Computed values

formula & case & functional & remark & result \\
\hline
amorphous InGaZnO_x (In/Ga/Zn molar ratio 1/1/4) & O atom (neighbours Ga at 1.84 Å (which has 3 O), Ga at 1.86 Å (4 O), Zn at 2.03 Å (4 O); 2.85 Å from the defect) at an O vacancy (charge +1; the missing O was bonded to 2 Ga and 2 Zn; nearest metals Ga at 1.8 Å, Ga at 1.9 Å, Zn at 2.5 Å, Zn at 2.7 Å and Zn at 3.3 Å) & LAK on r2SCAN geometries & a learned potential made the glass; it may ionize in a larger cell; this form is never the stable one in HSE06 & atomic s spin population ρs in the PAW sphere 0.006 electrons; spin-up minus spin-down p occupancy of the atom's PAW sphere 0.041 electrons \\
amorphous In-Ga-O with In:Ga = 3:1 & In atom (neighbours O at 2.05, 2.12, 2.13, 2.14 and 2.20 Å; nearest metal In at 3.12 Å; 2.82 Å from the defect) at an O vacancy (charge +1; the missing O was bonded to 3 In; nearest metals In at 2.1 Å, In at 2.3 Å, In at 2.4 Å, In at 2.8 Å and Ga at 3.7 Å) & HSE06 on r2SCAN geometries & a learned potential made the glass; it may ionize in a larger cell; this form is never the stable one in HSE06 & atomic s spin population ρs in the PAW sphere 0.006 electrons; spin-up minus spin-down p occupancy of the atom's PAW sphere 0.001 electrons; d-orbital spin population in the atom's PAW sphere 0.000 electrons \\